rev-vdW-DF2 run on Mo(NH)Cl2 adsorbed on Mo/N-terminated β-Mo2N(001) finished: Bader charge on the adsorbate (net) = -1.03 e, work function change upon adsorption at one adsorbate per 1.08 nm² = 0.14 eV, highest harmonic vibrational frequency of the adsorbate = 3397 1/cm
DFT (r2SCAN) run on amorphous In-Ga-Zn oxide (In:Ga:Zn = 1:3:2), In atom (bonded to 5 O; 3.85 Å from the defect) at interstitial H (charge +1; as a hydroxyl; nearest metals Ga at 2.5 Å, Ga at 2.6 Å, In at 2.9 Å, In at 3.3 Å and Zn at 3.5 Å) (remark: not checked against measurements; a learned potential made the glass; without the cell's charged background, about 0.2 eV higher per unit of positive charge; with the core hole its sign may differ) finished: In 1s BE shift (initial state only) vs. mean In BE of the defect-free film = 0.37 eV, In 1s binding energy shift in the initial-state approximation, relative to the same atom without the defect = 0.05 eV
PBEsol on r2SCAN geometries run on InN (indium nitride) (space group P63mc, hexagonal), substitutional C solute on the In site at the (0001) deformation fault (I2), net charge +1 e (remark: not checked against measurements) finished: dopant segregation energy at the site closest to the fault plane, taken from the side of the polar fault with the lower dopant energy, negative values meaning segregation is favored = 0.275 eV, dopant segregation energy at the most favorable site near the fault, taken from the side of the polar fault with the lower dopant energy, negative values meaning segregation is favored = -0.002 eV
DFT (PBEsol) run on Sc-doped, O-deficient Pca2_1 Hf0.5Zr0.5O2 with Sc on 6.25% of cation sites and O vacancies on 1.56% (charge-compensating) plus 3.12% (uncompensated) of the O sites, unstressed, a single quasi-random Hf15Zr15Sc2O61 supercell, uniform P reversal in which polar and spacer layers trade places (remark: not checked against measurements) finished: ΔE between final and initial polarization states, E_final − E_initial, with dopants kept on their original sites = 20.5 meV per formula unit, Ps = ΔP/2 along the c axis = 53.4 μC/cm2
HSE06+rVV10 on r2SCAN+rVV10 geometries run on single Y atom on freestanding 1H-MoTe2 monolayer with an Te divacancy formed by removing the top and bottom Te atoms of one column (remark: not checked against measurements; a trap on the path costs more to leave; leaving the opening costs more) finished: activation energy for penetration of the sheet from the site where it lands = 0.62 eV
optB88-vdW//rev-vdW-DF2 run on Al(CH3)I* dissociation into AlI* and CH3* on Mo(111) (remark: the same calculation in rev-vdW-DF2 missed its lab check) finished: forward activation barrier from the adsorbed reactant = 0.33 eV
r2SCAN+rVV10 run on uncovered TiN(100) surface, reaction Hf(NMe2)4 → Hf(NMe2)3* + NMe2* (dissociative adsorption), in-plane supercell area 1.16 nm² (remark: its electronic state is in doubt) finished: zero-point vibrational energy (ZPVE) correction to the adsorption energy of the reactant before it reacts = -0.01 eV, ZPE(product) − ZPE(separated reactants) = -0.01 eV
PBE0-D3(BJ)//ωB97X-D3(BJ) run on gaseous MoF3Cl, name: chlorotrifluoromolybdenum (remark: the singlet is spin-contaminated, so the true gap is probably about twice this) finished: triplet-to-singlet electronic energy change = 0.39 eV